rev-vdW-DF2 gives Mo((CH3)3CN)2(N(CH3)2) adsorbed on Mo(321) (remark: this method missed its lab check) an E_f (vs. Mo(s), CH4(g), NH3(g), H2(g)) of 3.32 eV.
RPBE//rev-vdW-DF2 gives CH2NCH2* on N/Ti-terminated TiN(100) (remark: the same calculation in rev-vdW-DF2 missed its lab check) a ΔE_form with CH4, NH3 and H2 gases as the energy reference of 3.63 eV.
HISS gives single hydrogen atom at an oxygen vacancy site in amorphous In-Ga-Zn oxide, cation ratio In:Ga:Zn = 4:2:3 (mean over sites, Fermi level at the conduction band minimum, against ½O2 and ½H2) (remark: a learned potential made the glass; not checked against measurements) a formation energy in charge state +1 of 3.61 eV.
DD-PBE0 predicts that an interstitial N2 molecule in amorphous In-Ga oxide (In:Ga = 3:1) (mean over sites beside voids, Fermi level at the conduction band minimum, against N2 gas) (remark: a learned potential made the glass; not checked against measurements; without dispersion) has a formation energy in charge state 0 of 1.71 eV.
DFT-r2SCAN gives fluorine substituting for oxygen in amorphous indium gallium zinc oxide (In:Ga:Zn = 2:2:1) (on O site, pre-defect bond distances to Ga/In/In = 1.86/2.09/2.23 Å, E_C − E_F = 0, w.r.t. ½F2 and ½O2) (remark: a learned potential made the glass; not checked against measurements; one site in one model; in a larger cell the conduction band may take its electrons) a formation energy in charge state -1 of 0.57 eV.
HISS predicts that fluorine substituting for oxygen in amorphous indium gallium zinc oxide (In:Ga:Zn = 4:1:1) (O site, d(In–O) = 2.07, 2.10, 2.23 Å in the defect-free cell, E_F = E_CBM, chemical potentials from ½F2 and ½O2) (remark: a learned potential made the glass; not checked against measurements; one site in one model) has a formation energy in charge state +1 of -1.42 eV.
HISS predicts that an N vacancy near the interface of Al2O3 on GaN(0001) (6.2 Å into the GaN from interface 2, the N face, (000-1), of GaN against Al2O3, at a site bonded to 4 Ga, Fermi level at the VBM of GaN, against N2 molecules) (remark: one site in one model; not checked against measurements) has a defect formation energy in charge state +3 of -0.43 eV, a defect formation energy in charge state +2 of 0.38 eV, a defect formation energy in charge state +1 of 1.14 eV, a defect formation energy in charge state 0 of 4.67 eV and a defect formation energy in charge state -1 of 8.27 eV.
DFT-r2SCAN predicts that N on O's site in amorphous In-Ga-Zn oxide (In:Ga:Zn = 1:4:1) (at an O site originally bonded to Ga at 1.81 Å, Ga at 1.91 Å, In at 2.12 Å, Fermi level at the conduction band minimum, against ½N2 and ½O2) (remark: a learned potential made the glass; not checked against measurements, and a related check on crystals missed; one site in one model) has a formation energy in charge state +1 of 5.44 eV and a formation energy in charge state -1 of 3.73 eV.
DFT-HSE06 gives a-In-Ga-Zn-O (In:Ga:Zn = 1:1:4) containing an Cl_i defect (site where the -1 charge state is a chloride anion, Cl coordinated to three Zn atoms at 2.39, 2.46 and 2.66 Å, E_F at the conduction band edge, with respect to 1/2 Cl2) (remark: a learned potential made the glass; not checked against measurements; one site in one model) a formation energy in charge state -1 of -0.80 eV.
optB88-vdW//rev-vdW-DF2 gives Ir(Me-amd) adsorbed on Si-terminated IrSi(011) (axes b < a < c) (Me-amd: N,N'-dimethylacetamidinate) (remark: the same calculation in rev-vdW-DF2 missed its lab check) an E_f (vs. Ir(s), CH4(g), NH3(g), H2(g)) of 3.16 eV.
RPBE//rev-vdW-DF2 gives CHCHC adsorbed on Ir(111) (remark: the same calculation in rev-vdW-DF2 missed its lab check) a formation energy (reference species: CH4(g), H2(g)) of 4.02 eV.
rev-vdW-DF2 predicts that Al(N(CH3)2) adsorbed on Al-terminated θ-CuAl2(001) (remark: this method missed its lab check) has an E_f (vs. Al(s), CH4(g), NH3(g), H2(g)) of 0.95 eV.